Simulation summary

- CuSbF6 (copper(I) hexafluoroantimonate) (space group R-3), neutral interstitial fluorine, 32-atom cell: PBEsol (remark: doubtful: it relaxed to a cell whose proportions differ from the given one's by over 8%) average DOS within approximately ±0.4 eV of the Fermi level 0.308 states/eV per atom, near-EF spin polarization -55.01 %, net magnetic moment of the simulation cell (spin only) 1.045 μB, maximum local spin moment 0.301 μB
- MoSi2C3 (space group P63mc): OFR2 average DOS within approximately ±0.4 eV of the Fermi level 0.309 states/eV per atom
- Pt8In2P (space group Cmmm), germanium on the indium site, 1 in 6: r2SCAN+D3(BJ)-ATM average DOS within approximately ±0.4 eV of the Fermi level 0.382 states/eV per atom
- Ti6N2O (space group P-31m), bismuth on the titanium site, 5.56% Bi: r2SCAN+rVV10 average DOS within approximately ±0.4 eV of the Fermi level 0.543 states/eV per atom
- La6PSb5 (space group C2/m): PBEsol average DOS within approximately ±0.4 eV of the Fermi level 0.225 states/eV per atom, Hill shear modulus 32.59 GPa, Young's modulus (Voigt–Reuss–Hill average) 82.71 GPa, VRH Poisson's ratio 0.269, longitudinal wave speed cL in a polycrystal 4.046 km/s, polycrystalline shear wave velocity 2.274 km/s
- HfTaTi2Se8 (space group Cm), neutral interstitial hydrogen atom, 36-atom cell: r2SCAN+D3(BJ) average DOS within approximately ±0.4 eV of the Fermi level 0.395 states/eV per atom
- L12 TaRh3: rMS-RPBEl average DOS within approximately ±0.4 eV of the Fermi level 0.542 states/eV per atom
- Ta3AlC2 (space group P63/mmc), Mg substituting for Al, 25% Mg: r2SCAN+SOC average DOS within approximately ±0.4 eV of the Fermi level 0.274 states/eV per atom
- Hf4ZrCN4 (space group I4mm): r2SCAN (remark: doubtful) average DOS within approximately ±0.4 eV of the Fermi level 0.253 states/eV per atom
- YOs3B2 (space group P6/mmm), neutral osmium antisite on the yttrium site, 36-atom cell: r2SCAN+SOC average DOS within approximately ±0.4 eV of the Fermi level 0.522 states/eV per atom
- PuCo2Si2 (space group Fmmm): LDA average DOS within approximately ±0.4 eV of the Fermi level 1.772 states/eV per atom, maximum local spin moment 4.590 μB
- TiTaNi2Si2 (space group Amm2): MS-B86bl average DOS within approximately ±0.4 eV of the Fermi level 0.603 states/eV per atom
- V6MoRu (space group P4/mmm), tantalum on the vanadium site (site 1 of 3), 1 in 24: HSE06 average DOS within approximately ±0.4 eV of the Fermi level 0.796 states/eV per atom
- Ga2Sn2Bi (space group I4/mmm), neutral interstitial gallium, 25-atom cell: rSCAN average DOS within approximately ±0.4 eV of the Fermi level 0.442 states/eV per atom
- CaPd3V4O12 (space group Im-3), molybdenum on the vanadium site, 1 in 8: PBEsol average DOS within approximately ±0.4 eV of the Fermi level 0.493 states/eV per atom, near-EF spin polarization 30.27 %, net magnetic moment of the simulation cell (spin only) 6.071 μB, maximum local spin moment 0.811 μB
- W (space group Im-3m), Li substituting for W, 1 in 32: PBEsol average DOS within approximately ±0.4 eV of the Fermi level 0.441 states/eV per atom